crystal, space group, theory, ratio of bulk modulus to shear modulus, longitudinal wave velocity [km s⁻¹], shear-wave speed cs [km s⁻¹], average sound velocity [km s⁻¹], Debye temperature [K], glass limit of κ_lat [W m⁻¹ K⁻¹]
Mg2AlTaN4, Pmn21, DFT (r2SCAN), 2.10, 6.85, 3.70, 4.13, 532, 1.5